r2SCAN+rVV10 with HSE06 band edges run on berndtite (S2Sn) (P-3m1, no. 164), Fe_Sn (remark: further charges may be stable) finished: (2-/-) thermodynamic transition level above the valence band edge = 2.24 eV, (2-/-) thermodynamic transition level below the conduction band edge = 0.08 eV
DD-RSH-CAM run on BaLu2O4 (Pnma, no. 62), Lu_Ba (remark: further charges may be stable) finished: (0/+) thermodynamic transition level above the valence band edge = 5.51 eV, (0/+) thermodynamic transition level below the conduction band edge = 0.55 eV
r2SCAN with HSE06 band edges run on ordered Hf0.5Zr0.5O2 (P21, no. 4), B_Zr finished: (-/0) thermodynamic transition level above the valence band edge = 1.30 eV, (-/0) thermodynamic transition level below the conduction band edge = 4.41 eV
HSE06 run on MgO6Sr2Te (C2/m, no. 12), Mg_Te (remark: further charges may be stable) finished: (-/0) thermodynamic transition level above the valence band edge = 1.12 eV, (-/0) thermodynamic transition level below the conduction band edge = 3.46 eV, (3-/-) thermodynamic transition level above the valence band edge = 1.83 eV, (3-/-) thermodynamic transition level below the conduction band edge = 2.75 eV, (4-/3-) thermodynamic transition level above the valence band edge = 2.36 eV, (4-/3-) thermodynamic transition level below the conduction band edge = 2.22 eV
r2SCAN with HSE06 band edges run on Al2MgO6Ti (R3, no. 146), Al_Ti finished: (-/0) thermodynamic transition level above the valence band edge = 1.41 eV, (-/0) thermodynamic transition level below the conduction band edge = 3.83 eV
DD-RSH-CAM run on BeCu2S4Si (I-42m, no. 121), V_S finished: (0/2+) thermodynamic transition level above the valence band edge = 0.22 eV, (0/2+) thermodynamic transition level below the conduction band edge = 3.07 eV, (-/0) thermodynamic transition level above the valence band edge = 2.33 eV, (-/0) thermodynamic transition level below the conduction band edge = 0.96 eV, (2-/-) thermodynamic transition level above the valence band edge = 2.51 eV, (2-/-) thermodynamic transition level below the conduction band edge = 0.77 eV
r2SCAN with HSE06 band edges run on Ga2InN3 (Cmc21, no. 36), V_In (remark: further charges may be stable) finished: (3-/2-) thermodynamic transition level above the valence band edge = 2.03 eV, (3-/2-) thermodynamic transition level below the conduction band edge = 0.13 eV
DD-RSH-CAM run on wurtzite SeZn, Li_Zn (remark: further charges may be stable) finished: (-/+) thermodynamic transition level above the valence band edge = 0.21 eV, (-/+) thermodynamic transition level below the conduction band edge = 2.90 eV
DD-RSH-CAM run on NOSe2Tb3 (C2/m, no. 12), V_Tb, site 4i at 0.19 0 0.68 (remark: 4f levels left out) finished: (+/3+) thermodynamic transition level above the valence band edge = 0.68 eV, (+/3+) thermodynamic transition level below the conduction band edge = 2.61 eV, (3-/2-) thermodynamic transition level above the valence band edge = 1.72 eV, (3-/2-) thermodynamic transition level below the conduction band edge = 1.56 eV
r2SCAN with HSE06 band edges run on chalcopyrite BCuSe2, Se_B finished: (0/+) thermodynamic transition level above the valence band edge = 0.47 eV, (0/+) thermodynamic transition level below the conduction band edge = 1.92 eV, (-/0) thermodynamic transition level above the valence band edge = 1.10 eV, (-/0) thermodynamic transition level below the conduction band edge = 1.29 eV, (2-/-) thermodynamic transition level above the valence band edge = 1.56 eV, (2-/-) thermodynamic transition level below the conduction band edge = 0.83 eV
HSE06 run on 4H-SiC (P63mc), interstitial H finished: (-/+) thermodynamic transition level above the valence band edge = 1.78 eV, (-/+) thermodynamic transition level below the conduction band edge = 1.36 eV
r2SCAN with HSE06 band edges run on Li3NbO4 (P2/c, no. 13), V_Nb (remark: further charges may be stable) finished: (-/0) thermodynamic transition level above the valence band edge = 1.95 eV, (-/0) thermodynamic transition level below the conduction band edge = 3.53 eV, (2-/-) thermodynamic transition level above the valence band edge = 2.38 eV, (2-/-) thermodynamic transition level below the conduction band edge = 3.10 eV, (4-/2-) thermodynamic transition level above the valence band edge = 3.12 eV, (4-/2-) thermodynamic transition level below the conduction band edge = 2.35 eV
DD-RSH-CAM run on O16Sn7Ti (Immm, no. 71), H_i (remark: further charges may be stable) finished: (0/+) thermodynamic transition level above the valence band edge = 3.77 eV, (0/+) thermodynamic transition level below the conduction band edge = 0.81 eV
HSE06 run on chalcopyrite AgAlSe2, Ag_i finished: (0/+) thermodynamic transition level above the valence band edge = 2.27 eV, (0/+) thermodynamic transition level below the conduction band edge = 0.03 eV
r2SCAN run on monoclinic HfO2, N_O-Y_Hf pair (remark: the host may rearrange around N_O–Y_Hf(+2)) finished: (2+/3+) thermodynamic transition level above the valence band edge = 0.71 eV
r2SCAN with HSE06 band edges run on Cu2ZnSnS4 (I-42m), Zn vacancy (remark: further charges may be stable) finished: (2-/-) thermodynamic transition level above the valence band edge = 0.26 eV, (2-/-) thermodynamic transition level below the conduction band edge = 0.90 eV
r2SCAN+rVV10 with HSE06 band edges run on Cu2HgSnTe4 (I-42m), Hg vacancy (remark: further charges may be stable) finished: (-/0) thermodynamic transition level above the valence band edge = 0.03 eV, (-/0) thermodynamic transition level below the conduction band edge = 0.36 eV, (2-/-) thermodynamic transition level above the valence band edge = 0.10 eV, (2-/-) thermodynamic transition level below the conduction band edge = 0.29 eV
DD-RSH-CAM run on BiSb3Te6 (P21/m, no. 11), V_Te, site 2e at 0.57 0.25 0.89 (remark: further charges may be stable) finished: (0/2+) thermodynamic transition level above the valence band edge = 0.33 eV, (0/2+) thermodynamic transition level below the conduction band edge = 0.19 eV
r2SCAN+rVV10 with HSE06 band edges run on SiS2 (P21/c), S vacancy, site 4e at 0.25 0.14 0.49 finished: (0/2+) thermodynamic transition level above the valence band edge = 0.78 eV, (0/2+) thermodynamic transition level below the conduction band edge = 3.30 eV, (-/0) thermodynamic transition level above the valence band edge = 3.57 eV, (-/0) thermodynamic transition level below the conduction band edge = 0.52 eV
PBE0 run on ZrSiO4 (I41/amd), Al on Si's site next to N on O's site (remark: Al_Si–N_O(+4) has rearranged away from the named sites) finished: (3+/4+) thermodynamic transition level above the valence band edge = 1.79 eV
DD-RSH-CAM run on CuH3Na2 (Cmce, no. 64), V_H, site 8f at 0 0.16 0.95 (remark: further charges may be stable) finished: (0/+) thermodynamic transition level above the valence band edge = 2.56 eV, (0/+) thermodynamic transition level below the conduction band edge = 2.24 eV, (-/0) thermodynamic transition level above the valence band edge = 3.40 eV, (-/0) thermodynamic transition level below the conduction band edge = 1.40 eV
HSE06 run on zincblende AlP (F-43m, no. 216), V_Al finished: (+/3+) thermodynamic transition level above the valence band edge = 0.77 eV, (+/3+) thermodynamic transition level below the conduction band edge = 1.52 eV, (-/+) thermodynamic transition level above the valence band edge = 1.33 eV, (-/+) thermodynamic transition level below the conduction band edge = 0.96 eV, (2-/-) thermodynamic transition level above the valence band edge = 1.50 eV, (2-/-) thermodynamic transition level below the conduction band edge = 0.79 eV
HSE06 run on SrVO2(SeO3)F (Pbca), O vacancy, site 8c at 0.13 0.61 0.39 (remark: further charges may be stable) finished: (+/2+) thermodynamic transition level above the valence band edge = 2.16 eV, (+/2+) thermodynamic transition level below the conduction band edge = 2.33 eV, (0/+) thermodynamic transition level above the valence band edge = 2.50 eV, (0/+) thermodynamic transition level below the conduction band edge = 1.98 eV
r2SCAN with HSE06 band edges run on Mg5O6Zn (C2/m, no. 12), Al_Mg, site 2a at 0 0 0 finished: (0/+) thermodynamic transition level above the valence band edge = 5.46 eV, (0/+) thermodynamic transition level below the conduction band edge = 0.04 eV